DFT results

1. trigonal HgSeTeZn (P3m1, no. 156): PET-MAD-S 1.6 (machine-learned potential) (remark: without LO-TO splitting) top optical phonon 203 cm-1
2. tetragonal Li2NbSe2 (P-4m2, no. 115), biaxially strained by +2.4% in the (001) plane, cell otherwise fixed: rSCAN calculated band gap 0.0 eV